C, isolated sheet, biaxial in-plane strain ε = -1.5% by LCBOP (force field) => strain energy 15.81 meV per atom, avg. in-plane σ_2D (tension > 0) -6.749 N/m
NaS [F-43m] by TPSS (remark: doubtful: it includes the strain energy of another functional's geometry) => energy relative to the P-62m phase 779.3 meV per atom